DFT results

r2SCAN+U+rVV10 run on TcCuO4(331) slab (Fd-3m) finished: surface energy = 0.3 J/m2
r2SCAN run on SrNiPd4Zn4 (P4/m) finished: bulk modulus = 102 GPa
HSE06 run on La4W5ReO24 (P1) finished: calculated band gap = 2.1 eV
r2SCAN+rVV10 run on Ba5Hg3O (P4/nmm) finished: net moment = 0.0 μB/atom
r2SCAN run on cesium bismuth double molybdate (CsBiMo2O8) (Pccm) finished: density = 5.44 g/cm³, energy above competing phases = -17 meV/atom, cohesive energy = 5.14 eV/atom
PBEsol run on CuBiS2 (Pnma) finished: energy of formation = -0.3 eV/atom; vs experiment: formation enthalpy = -138.2 kJ/mol (298 K, EMF)
r2SCAN+rVV10 run on ScGeSe3 (P-31m) finished: volume = 25 Å³/atom
vdW-DF3-opt2 run on Ba3SbTe (P3m1) finished: energy of formation = -1.1 eV/atom